{"formula": "tetragonal ordered Cd0.2Hg0.8Se0.8Te0.2", "sg": "I-4m2", "case": "(100) facet, film 8.8 angstroms in thickness", "xc": "r2SCAN+D4", "E_vac − E_CBM [eV]": 4.60}